Calculated properties

[r2SCAN+U] rhombohedral WMoF6 [R-3]: W-projected mean phonon frequency = 160 cm⁻¹, Mo-projected mean phonon frequency = 233 cm⁻¹, F-projected mean phonon frequency = 305 cm⁻¹
[r2SCAN] monoclinic KLiSi2O5 [P21]: avg. on-site spring constant k of K = 30 N/m, avg. on-site spring constant k of Li = 88 N/m, avg. on-site spring constant k of Si = 767 N/m, avg. on-site spring constant k of O = 348 N/m
[r2SCAN and r2SCAN+rVV10] CsTlBr4 [P212121]: ε(0) = 7.0
[HSE06 with spin–orbit coupling] tetragonal LaYZn2As2O2 [P4mm], holes: maximum PF/τ at 300 K with a Seebeck coefficient of at least 100 μV/K in magnitude = 14 ×10¹⁰ W/(m K² s)
[r2SCAN and r2SCAN+rVV10] BaYCuTe2Se [Cmcm]: ε(0) = 14.5
[HSE06 with spin–orbit coupling] triclinic Sb3SeS3 [P-1]: electrical conductivity per relaxation time σ/τ of the undoped material at 300 K = 150 ×10¹⁸ per Ω m s, electrical conductivity per relaxation time σ/τ of the undoped material at 600 K = 150 ×10¹⁸ per Ω m s, electrical conductivity per relaxation time σ/τ of the undoped material at 900 K = 140 ×10¹⁸ per Ω m s
[HSE06 with spin–orbit coupling] wurtzite magnesium telluride, electrons: thermoelectric power at 600 K and a carrier density of 1e+18 cm⁻³ = -370 μV/K, thermoelectric power at 600 K and a carrier density of 1e+19 cm⁻³ = -185 μV/K, thermoelectric power at 600 K and a carrier density of 1e+20 cm⁻³ = -94 μV/K
[r2SCAN+U+rVV10] monoclinic cesium hexachlorotungstate(V) [C2/c]: maximum phonon frequency = 375 cm⁻¹, average phonon frequency = 160 cm⁻¹, Debye characteristic temperature from the first moment of the phonon spectrum = 306 K, widest phononic band gap = 63 cm⁻¹, phonon zero-point energy EZP = 29.7 meV/atom, mass-specific isochoric heat capacity at 298 K = 0.352 J/(g K)
[r2SCAN with spin–orbit coupling] vacancy-ordered double perovskite cesium hexabromoplatinate(IV) [Fm-3m], electrons: maximum S²σ/τ at 300 K = 8.9 ×10¹⁰ W/(m K² s), maximum S²σ/τ at 600 K = 22 ×10¹⁰ W/(m K² s), maximum S²σ/τ at 900 K = 31 ×10¹⁰ W/(m K² s)
[r2SCAN] tetragonal zinc silicon nitride [I-42d] (remark: without LO-TO splitting): highest Γ-point phonon frequency = 894 cm⁻¹
[r2SCAN] orthorhombic lead(II) zirconate [Pba2] (remark: without LO-TO splitting): highest Γ-point phonon frequency = 769 cm⁻¹
[r2SCAN] IrSi3P2 [P1] (remark: signs depend on the cell's orientation): piezoelectric charge constant (d31) = 0.0 pC/N, piezoelectric charge constant (d32) = 0.0 pC/N, piezoelectric charge constant (d33) = -0.4 pC/N, piezoelectric charge constant (d34) = 0.0 pC/N, piezoelectric charge constant (d35) = -0.4 pC/N, piezoelectric charge constant (d36) = -0.2 pC/N
[r2SCAN] monoclinic gallium metaphosphate [Cc] (remark: signs depend on the cell's orientation): ionic contribution to the Pockels coefficient r23 = 0.23 pm/V, ionic contribution to the Pockels coefficient r42 = 0.04 pm/V, ionic contribution to the Pockels coefficient r21 = 0.23 pm/V, ionic contribution to the Pockels coefficient r11 = 0.16 pm/V, ionic contribution to the Pockels coefficient r33 = 0.10 pm/V, ionic contribution to the Pockels coefficient r51 = -0.05 pm/V
[r2SCAN with spin–orbit coupling] rhombohedral Ba2NBr [R-3m] (remark: The undoped crystal's own electrons and holes change the coefficient by 10 μV/K or more up to 10¹⁸ per cm³ at 900 K, and the second set's often at heavier doping and lower temperature too. Those values hang on the gap, and on giving electrons and holes the same relaxation time. r2SCAN usually makes a gap too narrow. HSE06 gives these bands a gap of 1.90 eV): undoped conductivity σ along lattice vector a divided by scattering time τ at 900 K = 0.012 ×10¹⁸ per Ω m s, undoped electrical conductivity over relaxation time along the c axis at 900 K = 0.0081 ×10¹⁸ per Ω m s
[r2SCAN and PBEsol+U] tetragonal FeGa2Se4 [P-42m]: wavenumber of the most intense infrared band = 217 cm⁻¹, intensity of the strongest infrared line = 456 km/mol, summed IR intensity ΣI_IR = 1193 km/mol, highest LO frequency of the IR-active modes = 289 cm⁻¹
[r2SCAN+U] monoclinic Sr2HfMoO6 [P21/c]: maximum phonon frequency = 814 cm⁻¹, average phonon frequency = 308 cm⁻¹, Debye characteristic temperature from the first moment of the phonon spectrum = 591 K, widest phononic band gap = 59 cm⁻¹, phonon zero-point energy EZP = 57.3 meV/atom, mass-specific isochoric heat capacity at 298 K = 0.371 J/(g K)
[r2SCAN] zincblende aluminum monophosphide [F-43m]: highest longitudinal piezoelectric constant e = 0.00 C m⁻², max. longitudinal piezo coefficient d = 0.0 pC/N, max. piezo charge constant d (shear mode) = 0.0 pC/N, hydrostatic charge coefficient dh (absolute value) = 0.0 pC/N, longitudinal g_max = 0.2 mV m/N, maximum thickness-mode electromechanical coupling coefficient k_t² = 0.0 %
[r2SCAN] zinc-blende GeSi [F-43m]: root-mean-square displacement of Ge along one axis at 0 K = 0.040 Å, root-mean-square displacement of Si along one axis at 0 K = 0.048 Å
[r2SCAN] rhombohedral MgCdO2 [R3m] (remark: without LO-TO splitting): highest Γ-point phonon frequency = 567 cm⁻¹
[HSE06 with spin–orbit coupling] orthorhombic Li5ReN4 [Pmmn], electrons: thermoelectric power at 900 K and a carrier density of 1e+18 cm⁻³ = -747 μV/K, thermoelectric power at 900 K and a carrier density of 1e+19 cm⁻³ = -549 μV/K, thermoelectric power at 900 K and a carrier density of 1e+20 cm⁻³ = -353 μV/K, thermoelectric power at 900 K and a carrier density of 1e+21 cm⁻³ = -173 μV/K
[r2SCAN] perovskite sodium magnesium hydride: Na-projected mean phonon frequency = 147 cm⁻¹, Mg-projected mean phonon frequency = 250 cm⁻¹, H-projected mean phonon frequency = 906 cm⁻¹
[r2SCAN+U] orthorhombic MgVO3 [Cmcm]: maximum phonon frequency = 1071 cm⁻¹, highest LO phonon frequency at Γ = 1071 cm⁻¹, average phonon frequency = 415 cm⁻¹, Debye characteristic temperature from the first moment of the phonon spectrum = 797 K, widest phononic band gap = 235 cm⁻¹, phonon zero-point energy EZP = 77.2 meV/atom
[r2SCAN with spin–orbit coupling] monoclinic Ba3P3N7 [P2/c], electrons: thermoelectric power at 300 K and a carrier density of 1e+18 cm⁻³ = -653 μV/K, thermoelectric power at 300 K and a carrier density of 1e+19 cm⁻³ = -455 μV/K, thermoelectric power at 300 K and a carrier density of 1e+20 cm⁻³ = -260 μV/K, thermoelectric power at 300 K and a carrier density of 1e+21 cm⁻³ = -85 μV/K
[HSE06 with spin–orbit coupling] tetragonal Zn2SiTe4 [I-42m], electrons: maximum S²σ/τ at 300 K = 4.8 ×10¹⁰ W/(m K² s), maximum S²σ/τ at 600 K = 18 ×10¹⁰ W/(m K² s), maximum S²σ/τ at 900 K = 33 ×10¹⁰ W/(m K² s)
[r2SCAN+rVV10] orthorhombic PS2F [Pnna], 300 K: wavenumber below which modes carry 50% of the heat in a polycrystal with 100 nm grains = 110 cm⁻¹, wavenumber below which modes carry 90% of the heat in a polycrystal with 100 nm grains = 357 cm⁻¹
[r2SCAN+rVV10 and r2SCAN] trigonal WMoSe2S2 [P-3m1]: wavenumber of the most intense infrared band = 293 cm⁻¹, intensity of the strongest infrared line = 94.6 km/mol, summed IR intensity ΣI_IR = 110 km/mol, highest LO frequency of the IR-active modes = 429 cm⁻¹
[r2SCAN] δ-NiIn, Ni 2p core level, reference: NiAl, in space group 221: XPS binding energy referenced to EF = 852.22 eV, core-level ΔEb = -0.58 eV, initial-state core-level shift = -0.59 eV, core-hole screening contribution to the binding energy shift = 0.01 eV
[r2SCAN] monoclinic AgBi2S3Cl [P21/m]: root-mean-square displacement of Ag along one axis at 298 K = 0.182 Å, root-mean-square displacement of Bi along one axis at 298 K = 0.128 Å, root-mean-square displacement of S along one axis at 298 K = 0.116 Å, root-mean-square displacement of Cl along one axis at 298 K = 0.134 Å
[r2SCAN with spin–orbit coupling] tetragonal cerium(IV) orthosilicate [I41/amd]: electrical conductivity per relaxation time σ/τ of the undoped material at 900 K = 0.0010 ×10¹⁸ per Ω m s
[r2SCAN+rVV10] trigonal Mg2Ga2SeS4 [P-3m1]: vibrational Helmholtz energy A_vib at 50 K = 41 meV/atom, vibrational Helmholtz energy A_vib at 100 K = 38 meV/atom, vibrational Helmholtz energy A_vib at 200 K = 24 meV/atom, vibrational Helmholtz energy A_vib at 298 K = 0.0 meV/atom, vibrational Helmholtz energy A_vib at 600 K = -116 meV/atom, vibrational Helmholtz energy A_vib at 1000 K = -328 meV/atom
[r2SCAN] orthorhombic Gd3BiO7 [Cmcm]: rms vibrational amplitude of O in the a direction at 298 K = 0.092 Å, RMS atomic displacement (O, b axis, 298 K) = 0.085 Å, root mean square atomic displacement (O, ∥ c, 298 K) = 0.082 Å
[HSE06 with spin–orbit coupling] orthorhombic LiLaGe2 [Pnma], holes: maximum S²σ/τ at 300 K = 0.47 ×10¹⁰ W/(m K² s), maximum S²σ/τ at 600 K = 0.51 ×10¹⁰ W/(m K² s), maximum S²σ/τ at 900 K = 0.069 ×10¹⁰ W/(m K² s)